First-principles data

[r2SCAN+U] clinopyroxene-type VLiO₃: electronic permittivity = 3.65, lowest optical vibration = -37 cm⁻¹, highest vibration at Γ, with the longitudinal shift = 1042 cm⁻¹, largest principal refractive index = 2.01, largest principal Born charge of V = 4.97 e
[r²SCAN] RhMg₁₁La (space group C2/m, no. 12): product of λ and the phonons' mean square energy = 115 meV², logarithmic mean energy of the phonons that couple in r2SCAN, with any correction for spin-orbit coupling = 14.6 meV
[r2SCAN+rVV10] CaGe₃Se₄ (space group R3m, no. 160): change of the mean refractive index with pressure = 162.52 10⁻³ per GPa, largest stress-optic coefficient = 399.46 per TPa, largest acousto-optic figure of merit for longitudinal sound = 2463.53 10⁻¹⁵ s³/kg, largest Brillouin figure n⁷p²/ρv = 104741 10⁻⁹ m² s/kg
[r2SCAN+rVV10] AlOF (space group Pnma), (001) surface: surface energy = 1.49 J/m2